Compound & Space group & Case & Functional & Remark & Theoretical bandgap energy [eV] \\
\hline
AlInPSb & R3m & -1.2% biaxial strain in the (0001) plane & MN12-SX & doubtful & 0.22 \\
ZnCdBeTe2Se & C2 & - & DFT (r2SCAN) & - & 1.73 \\